Simulation summary

Q: What does optB88-vdW//rev-vdW-DF2 give for cyclo[CCHCH(O)CHCH] adsorbed on Pt(111) (remark: the same calculation in rev-vdW-DF2 missed its lab check)?
A: The formation energy relative to H2O(g), CH4(g) and H2(g) is 6.45 eV.

Q: What does HSE06 ΔSCF on r2SCAN+rVV10 geometries give for an F atom (in F2N; bonded to N; F-N 1.39 Å) of reacted NF3 (split into F2N (on N) and F (on Hf)) on aminated monoclinic HfO2(001), with 3.8 bridging NH2 and 3.8 bridging OH per nm² (coverage 0.95 per nm²) (remark: not checked against measurements; the surface is metastable, as it has a lower form; other products may be lower; less sure, as electrons probably drifted into a level that the hole pulls down)?
A: The F 1s binding energy shift relative to F bonded to N in gas-phase NF3 is -2.50 eV.

Q: What does r2SCAN+rVV10 give for the etch step (*N)(*O)2Si(NH2) + HF(g) + NH3(g) → (*N)(*O)2SiF + NH3(g) + NH3(g) (HF replacing NH2, with NH3 as the proton's relay) on amorphous Si2N2O terminated with 1.7 NH2, 3.4 OH and 3.4 NH groups per nm² (fourfold-coordinated Si, initially 1.63/1.64 Å from its O neighbors and 1.71/1.72 Å from its N neighbors, 1.71 Å bond dissociates, 1.18 nm² simulation cell) (remark: its edge-sharing tetrahedra may be unusually reactive; one patch of a glass that a learned potential made; one site of one small amorphous model; the surface is metastable, as it has a lower form)?
A: The ZPE correction to the reaction energy (separated reactants → separated products) is 0.04 eV.

Q: What does ωB97M-V/C-PCM//B3LYP-D4 give for cleavage of the Ge(OH)-Ge back bond (the Ge-Ge bond) by aqueous OH⁻ at a corner of a ten-atom Ge cluster capped with H, representing a Ge(111) face (direct reaction in 1 M etchant without forming an adduct, 3 extra explicit solvent waters) (remark: this method missed its lab check; ωB97M-V's barriers for Ge and SiGe are far above those from measured etch rates)?
A: The ΔG‡ at 25 °C (maximum rise in G from the reactants or any prior minimum) is 80.5 kJ/mol and the log10 of the per-bond transition state theory rate in s⁻¹ at 25 °C in 1 M etchant is -1.3.

Q: What does r2SCAN+rVV10 give for initially bare Ir(100), after adsorbing 6.8 H per nm² (1.18 nm² cell) (remark: this method missed its lab check on level shifts)?
A: The change in surface work function compared with the surface before modification is 0.01 eV.

Task: estimate the ωB97M-V with measured sublimation enthalpies result for the reaction Rh(CH2CHCH2)(CO)2(g) + 7/2 H2(g) → Rh(s) + 2 CO(g) + 3 CH4(g) (remark: this method missed its lab check).
Answer: Δ_rH(298 K) -3.10 eV

Task: estimate the HSE06 result for Ce_Al in CuAu-I GaAlAs2 (atomically ordered alloy, each species in equilibrium with its pure elemental phase) (remark: a hybrid suits this metal reservoir poorly; not checked against measurements).
Answer: defect formation energy E^f for a mid-gap Fermi level -0.23 eV, most stable charge state with the Fermi level at midgap 0.00 e and ΔE_f(q = 0) with the Fermi energy at the VBM -0.23 eV

Q: What does HSE06 give for the Mg_Si–C_i complex in 4H-SiC (4H polytype, charge +1, spin 1/2, on the quasi-cubic site of Si, about Cs symmetry, nucleus: Si with 4 C at 1.87 to 1.88 Å, 2.52 Å from the atom with the most spin, mean of 2 alike) (remark: the isotropic part lacks core polarization)?
A: The ²⁹Si principal hyperfine coupling constant (smallest in magnitude) is -41.6 MHz, the middle principal silicon-29 HFC value by magnitude is -42.2 MHz and the ²⁹Si principal hyperfine coupling constant of largest magnitude is -47.7 MHz.

Q: What does r²SCAN give for BAs [F-43m] (in shear on (001) along [100], other stresses relaxed)?
A: The true shear stress at a shear strain of 38.5% is 37.9 GPa, the true shear stress at a shear strain of 40.2% is 37.4 GPa and the true shear stress at a shear strain of 42% is 35.9 GPa.

Q: What does r²SCAN give for wurtzite ZnO with Be on 8.33% of the cation sites ((0001) film at +1% biaxial strain, one quasi-random Zn44Be4O48 cell, uniform polarization reversal through the layered hexagonal structure) (remark: the same calculation in r2SCAN+rVV10 missed its lab check; real films switch at far lower fields)?
A: The theoretical intrinsic coercivity from the steepest slope of the polarization-reversal path, forward is 25.8 MV/cm and the intrinsic switching field from the maximum slope of the energy path, backward is 25.6 MV/cm.

Q: What does PBEsol ΔSCF on r2SCAN+rVV10 geometries give for a Cl atom (bonded to 3 Pd of the surface) of reacted HCl (split into Cl (on Pd) and H (on Pd)) on bare Pd(111) (coverage 0.95 per nm²) (remark: not checked against measurements; other products may be lower)?
A: The Cl 2p3/2 binding energy shift relative to Cl bonded to H in gas-phase HCl (work function of the adsorbate-free surface added) is -3.91 eV.

Q: What does r²SCAN give for an O atom (bonded to 3 Ga at 1.84 to 1.90 Å) in amorphous In-Ga mixed oxide with a molar In-to-Ga ratio of 1:2 (quenched structure 7, no defects) (remark: such values missed their lab check; a learned potential made the glass)?
A: The NQCC C_Q for ¹⁷O is 6.14 MHz and the asymmetry η_Q of the quadrupole coupling tensor is 0.27.

Q: What does HSE06 on r2SCAN geometries give for cubic SrTiO3 (Pm-3m) with Zr/(Zr+Ti) = 12.5% (2.1×10²¹ cm⁻³) (periodic neutral impurities, r2SCAN lattice of the undoped host, spin-orbit coupling neglected) (remark: not checked against measurements; forms that distort the whole host were lower)?
A: The host-core-aligned shift of the valence band maximum (VBM) with doping is -0.059 eV, the retained spectral weight at the valence band maximum (VBM) is 99 %, the zirconium character of the valence band edge is 0.0 %, the conduction-band shift ΔE_c relative to the undoped crystal, aligned at the host cores is 0.064 eV, the conduction-band-edge spectral weight after doping is 76 % and the Zr-projected weight of the conduction-band edge is 1.0 %.

Q: What does r2SCAN+rVV10 give for barium-doped Hf0.5Zr0.5O2 in the polar Pca2_1 phase, Ba on 6.25% of cation sites with compensating V_O on 3.12% of O sites ((001) film, biaxial strain ε = 0%, one quasi-random cation arrangement in a Hf15Zr15Ba2O62 cell)?
A: The ECN(O) is 3.2 and the average bond length of O is 2.133 Å.

Q: What does HSE06 on r2SCAN geometries give for cubic SrTiO3 (Pm-3m) with Y/(Y+Sr) = 6.25% (1.0×10²¹ cm⁻³) (periodic neutral impurities, r2SCAN lattice of the undoped host, spin-orbit coupling neglected) (remark: not checked against measurements; forms that distort the whole host were lower)?
A: The free-electron density normalized to the dopant density (n/N_dop) is 1.

Task: estimate the r²SCAN result for O_i in low-density a-InGaZnO4 (ρ = 5.53 g/cm³) (charge -2, as an oxide ion, with O bonded to Zn at 1.92 Å, In at 2.05 Å, In at 2.18 Å) (remark: a learned potential made the glass).
Answer: maximum harmonic wavenumber ν̃_max of the defect atoms, host held fixed 557 cm⁻¹ and Bader charge on that O atom -1.28 e

Q: What does r2SCAN+rVV10 give for the band of the symmetric Si-O stretch of O bonded to C and Si (mixed with the Si-C stretch of CH2 bonded to C and Si; skeletal bend at Si bonded to C, N and two O; the higher in wavenumber of 2 such; one mode per cell) at the reacting site after the step N-H* + Si(nPr)(OMe)3 → N-Si(nPr)(OMe)2* + MeOH on β-Si3N4(0001) functionalized with NH2 at 6.0/nm² and NH at 6.0/nm² (cell covering 1.5 square nanometres) (remark: not checked against measurements; the product may have lower forms)?
A: The surface-normal component of the infrared intensity per cell is 3.6 km/mol.

Task: estimate the HSE06 ΔSCF on r2SCAN geometries result for the nearest metal to an H on metal at interstitial H (charge -1) in amorphous In-Zn mixed oxide with a molar In-to-Zn ratio of 1:1 (remark: not checked against measurements; a learned potential made the glass; without the cell's charged background, about 0.2 eV higher per unit of positive charge; some sites may ionize in a larger cell; some sites include a lasting rearrangement of the glass; most sites probably have a lower form).
Answer: site-averaged Zn 2p CLS (18 Zn sites, site BE minus mean Zn BE in the defect-free film) 0.01 eV, lowest shift in Zn 2p core-electron binding energy (ΔCEBE) among 18 zinc sites, measured from the zinc mean in the defect-free film -0.45 eV, ΔBE(Zn 2p) relative to the Zn mean in the defect-free film (max of 18 Zn sites) 0.43 eV, Zn 2p core-level binding energy shift relative to the Zn average in the defect-free film, averaged over the 14 sites bonded to 3 O and 1 H 0.05 eV and Zn 2p core-level binding energy shift relative to the Zn average in the defect-free film, averaged over the 4 sites bonded to 4 O and 1 H -0.13 eV

Task: estimate the r2SCAN ΔSCF on HSE06 geometries result for an O atom (bonded to 3 Si at 1.74 to 1.97 Å; 2.3 Å from the defect's centre; 1.4 Å into the amorphous SiO2 from the interface at the N face (000-1) of GaN) at an O vacancy (charge 0; 2.7 Å into the amorphous SiO2 from the interface at the N face (000-1) of GaN) in a stack of GaN capped with SiO2 on its polar surfaces (remark: atoms' shifts narrowly missed their lab check; one small model of the interface).
Answer: core-level shift (CLS) of O 1s from its mean binding energy inside the pristine (defect-free) amorphous SiO2 0.98 eV

Q: What does r2SCAN + one-dimensional multiphonon theory with HSE06 coupling give for Re on Ga's site in zinc-blende GaP [F-43m] (net spin 1 μB at charge +1 and 0 μB at charge 0) (remark: from an extrapolated curve; other routes probably dominate; such values missed their lab check badly, and real capture can be far faster)?
A: The direct multiphonon hole capture cross-section at 300 K, charge state 0 is 3.5e-18 cm².

Task: estimate the HSE06 on r2SCAN+rVV10 geometries result for antipolar orthorhombic (Pbca) Hf0.5Zr0.5O2 with Sc on 6.25% of the cation sites and W on 3.12% of the cation sites (stress-free, one quasi-random Zr15Hf14Sc2WO64 cell) (remark: not checked against measurements).
Answer: ΔE vs. Pca2_1 -7.0 meV per formula unit

Q: What does HSE06 give for interstitial oxygen near the interfaces of a HfO2/SiO2 bilayer dielectric on Si(110) (3.5 Å into the amorphous HfO2 from interface 3, the second interface of SiO2 with HfO2, bonded to 1 Hf + 1 Si at charge 0, bonded to 2 Hf + 1 Si at charge -2) (remark: one site in one model; shallow levels aren't counted; its depth differs with its charge)?
A: The stable defect charge state q from VBM to CBM of Si is -2 e.

Q: What does r2SCAN with HSE06 band edges give for Pt_Al in GaAl3P4 [P-43m, No. 215] (atomically ordered alloy, each species in equilibrium with its pure elemental phase) (remark: not checked against measurements)?
A: The defect formation energy E^f for a mid-gap Fermi level is 2.50 eV and the most stable charge state with the Fermi level at midgap is 0.00 e.

Q: What does r2SCAN+rVV10 give for the etch step CH3Cl(g) → CH3 (on 3 Co) + Cl (on 3 Co) (CH3Cl breaking its C-Cl bond) on bare Co(0001) surface (simulation cell with a 0.84 nm² cross-section parallel to the surface) (remark: not checked against measurements)?
A: The reactant adsorption energy before reaction (negative means binding) is -0.55 eV and the E(product) − E(separated reactants) is -2.59 eV.

Q: What does optB88-vdW//rev-vdW-DF2 give for the reaction Co(iPr-dad)2* → Co(CH3CH(CH3)NCHCNCH(CH3)CH3)(iPr-dad)* + H* on Co/Si-terminated CoSi(100) precovered with 5.1 Cl per nm² (1.56 nm² cell, iPr-dad: 1,4-diisopropyl-1,4-diazabutadiene) (remark: the same calculation in rev-vdW-DF2 missed its lab check on clean surfaces' barriers; the barrier may be far too high, as the path may not begin at the reactant's lowest pose; any barrier to entering the layer is left out)?
A: The transition-state energy referenced to the vapor-phase reactant is -1.47 eV.

Q: What does r2SCAN ΔSCF on r2SCAN+rVV10 geometries give for a C atom (in C3H8N; bonded to 3 H and C) of reacted Hf(NEtMe)4 (split into C9H24HfN3 (on Mo and O) and C3H8N (on Mo)) on Mo(110) surface with a 1/2 ML (2×1) oxygen overlayer in threefold sites (0.55 nm⁻² coverage) (remark: not checked against measurements; other products may be lower)?
A: The core-level C 1s binding-energy shift (relative to C bonded to 3 H and C in gaseous Hf(NEtMe)4, after adding the adsorbate-free surface's work function) is -0.30 eV, the initial-state part of the C 1s shift (relative to C bonded to 3 H and C in gaseous Hf(NEtMe)4, after adding the adsorbate-free surface's work function) is 1.32 eV and the final-state (screening) part of the C 1s shift (relative to C bonded to 3 H and C in gaseous Hf(NEtMe)4, after adding the adsorbate-free surface's work function) is -1.62 eV.

Task: estimate the CCSD(T)//ωB97X-D3(BJ) result for the gas-phase dissociative ionization e⁻ + Rh(NH2)(chd) → Rh(NH2)⁺ + chd + 2 e⁻ (chd: 1,3-cyclohexadiene) (remark: not checked against measurements; a large triples correction).
Answer: thermochemical threshold at 0 K 10.85 eV

Q: What does LDA give for (Sc, Li) co-doped rutile TiO2 (1 Ti-site Sc and 1 interstitial Li in 16 f.u.) (most stable of the configurations considered, sp. gr. P1, a ≤ b (ideal rutile axes), single domain at 0 K, cell fixed at its stress-free shape and volume) (remark: the same calculation in r2SCAN+rVV10 missed its lab check; the rutile cell can't hold a distortion that may lower it; undoped rutile TiO2 comes out much too soft)?
A: The lowest eigenvalue of ε(0) is 111, the intermediate principal static relative permittivity is 135 and the static relative permittivity ε_r (maximum principal value) is 193.

Q: What does HSE06 (partly with r2SCAN force constants) + T-matrix and Boltzmann transport give for Mn_Zn in ZnO (orientation-averaged, defect charge +1, spin moment 4 μ_B, concentration 1·10²⁰ cm⁻³, neglecting scattering by free electrons and holes) (remark: the same calculation in r2SCAN missed its lab check on dopants that give free carriers; the defect's scattering is probably a little low; leaves out scattering by the defect's spin or reorientation; from a small supercell, whose images affect the defect strongly)?
A: The phonon thermal conductivity k_ph at 300 K for a Casimir length of 20 nm is 9.66 W/m-K, the phonon thermal conductivity k_ph at 300 K for a Casimir length of 100 nm is 17.7 W/m-K and the phonon thermal conductivity k_ph at 300 K for a Casimir length of 1000 nm is 27.9 W/m-K.

Task: estimate the HISS result for a single germanium vacancy near the boundary between SiO2 and (001) Si0.5Ge0.5 pseudomorphically strained to silicon (d = 4.9 Å into Si0.5Ge0.5, interface 2, 2 Ge + 2 Si neighbours bonded to the site, E_F at VBM of Si0.5Ge0.5, Ge reference) (remark: one site in one model; not checked against measurements).
Answer: defect formation energy in charge state 0 3.93 eV and defect formation energy in charge state -3 6.61 eV

Task: estimate the r2SCAN+rVV10 result for one H2O molecule in TiSi2O6 in non-crystalline form (at the minimum-energy site of one simulation cell, centre 2.09 Å from the closest atom of the guest-free glass, closest contact H···O = 1.61 Å) (remark: not checked against measurements; a learned potential made the glass; bonds of the glass change).
Answer: solution energy E_sol (gas-phase reference, negative = bound) -1.58 eV and zero-point energy (ZPE) contribution to the energy of solution 0.12 eV

Q: What does r2SCAN ΔSCF on r2SCAN+rVV10 geometries give for a C atom (in a molecule with no bond to the surface; bonded to 3 H and C; one of 2 alike) of intact adsorbed ZnEt2 on α-cristobalite SiO2(101) with 2.4 OSiMe3 and 2.4 OH per nm² (coverage 0.61 per nm²) (remark: not checked against measurements; one of several forms of this termination)?
A: The ΔBE(C 1s) relative to the C bonded to 3 H and C in gaseous diethylzinc is -1.38 eV, the initial-state part of the C 1s shift (relative to C bonded to 3 H and C in gaseous ZnEt2) is -0.34 eV and the final-state effect on the C 1s BE shift relative to C bonded to 3 H and C in gaseous ZnEt2 is -1.04 eV.